DFT results

Cd(0001) [P63/mmc] deposited on NbGe2(0001) [P6222]
functional: r2SCAN+rVV10
work of separation: 1.63 J/m²
shortest distance across: 2.95 Å
contact potential: -0.37 eV

Ba2NF(0001) [R-3m] grown on GeSe(100) [Pnma]
functional: r2SCAN+rVV10 with HSE06 band edges
valence offset (film less substrate): 0.65 eV
conduction offset (film less substrate): 1.15 eV

diamond(111) covered by RhTe
functional: r2SCAN with HSE06 band edges
remark: this method failed its lab check
electron barrier: 4.02 eV
hole barrier: 1.28 eV

MoIr on c-BN(110)
functional: r²SCAN
interface energy: 4.02 J/m²

Fm-3m NaCl(100) on F-43m AlAs(100)
functional: r2SCAN+rVV10
work of separation: 0.47 J/m²
shortest distance across: 2.82 Å
interface dipole: -2.38 eV

VFeSb(110) [F-43m] deposited on Zn2SnO4(001) [Imma] [spinel (100)]
functional: r2SCAN+rVV10
work of separation: 1.86 J/m²
shortest distance across: 1.76 Å

P21/m Ir4Si5(100) on F-43m InAs(110)
functional: r2SCAN+rVV10
shortest distance across: 2.33 Å
interface dipole: 0.21 eV

Si(110) covered by IrTe2
functional: r2SCAN with HSE06 band edges
remark: this method failed its lab check
electron barrier: 0.80 eV
hole barrier: 0.32 eV

β-Ga2O3(001) covered by ScAs
functional: r²SCAN
interface energy: -1.41 J/m²

PdGe(001)/Ge(111) interface with Ga substituted for Ge, 1.2×10¹⁴ per cm²
functional: r²SCAN
remark: an idealized interface; this method failed its lab check
energy relative to the main interface site (in place of Ge, in the interior of PdGe): 0.13 eV

a-Sc0.8Ta0.2O1.7/InSb gate stack
functional: r2SCAN with hybrid band edges
remark: a learned potential made the glass; this method failed its lab check
electron barrier: 3.161 eV
hole barrier: 2.598 eV

CdTe(110) covered by YGa2
functional: r2SCAN with HSE06 band edges
remark: this method failed its lab check
electron barrier: 0.12 eV
hole barrier: 1.12 eV

B in place of Ge or Si at the interface of SiO2 on Si0.75Ge0.25(001), 1.66×10¹⁴ per cm²
functional: r²SCAN
remark: energies inside the insulator are largely the cost of charging the slab; an idealized interface; this method failed its lab check
energy relative to the main interface site (in place of Si, in the first atomic layer of Si0.75Ge0.25): 0.63 eV
energy relative to the main interface site (in place of Si, in the interior of SiO2): 3.34 eV
energy relative to the main interface site (in place of O, in the interior of SiO2): 2.75 eV
energy relative to the main interface site (as an interstitial, in the interior of SiO2): 2.79 eV

NdN(100) [Fm-3m] deposited on SrSe(100) [Fm-3m]
functional: r2SCAN+rVV10
work of separation: 0.51 J/m²
shortest distance across: 2.98 Å
interface dipole: -0.02 eV

Ti5Al2C3(0001) [R-3m] deposited on HfO2(111) [Fm-3m]
functional: r2SCAN+rVV10
shortest distance across: 2.12 Å
interface dipole: 1.36 eV

HfN(100) [Fm-3m] deposited on CdTe(110) [F-43m]
functional: r2SCAN+rVV10
remark: this method failed a lab check: work of separation
work of separation: 1.12 J/m²

Ag3Sn(001) [Pmmn] deposited on Zr5Te4(110) [I4/m]
functional: r2SCAN+rVV10
work of separation: 1.07 J/m²
shortest distance across: 2.94 Å
contact potential: 0.77 eV

β-Ga2O3(100) covered by Au2Pb
functional: r2SCAN with HSE06 band edges
remark: this method failed its lab check
electron barrier: 0.70 eV
hole barrier: 3.48 eV

MgAl2O4(100) [Fd-3m] deposited on Ni(100) [Fm-3m]
functional: r2SCAN+rVV10
remark: an idealized interface; this method failed its lab check
inverse interface capacitance with frozen ions: 0.2 m²/F
added equivalent oxide thickness with frozen ions: 0.1 Å

F-43m ZnS(100) on Cmce Bi2TeO6(010)
functional: r2SCAN+rVV10
work of separation: 1.64 J/m²
shortest distance across: 2.00 Å
interface dipole: 1.57 eV

P-6m2 MoC(10-11) on P-3m1 Ge2Sb2Te5(0001)
functional: r2SCAN+rVV10
remark: this method failed a lab check: work of separation
work of separation: 1.27 J/m²

CaMg2As2(0001) [P-3m1] grown on Li2O(111) [Fm-3m]
functional: r2SCAN+rVV10 with HSE06 band edges
valence offset (film less substrate): 3.13 eV
conduction offset (film less substrate): -1.70 eV

interstitial chlorine segregated at the Y3Si5(0001)/Si(111) interface, 0.65×10¹⁴ per cm²
functional: r²SCAN
remark: another sort of site lies lower; an idealized interface; this method failed its lab check
segregation energy (from the interior of Si): -3.08 eV
segregation energy (from the interior of Y3Si5): 0.07 eV
shift of the electron barrier (doped less clean): 0.01 eV

B4C(010) [Cm] deposited on YNiSb(110) [F-43m]
functional: r2SCAN+rVV10
work of separation: 2.97 J/m²
shortest distance across: 2.03 Å
interface dipole: 0.93 eV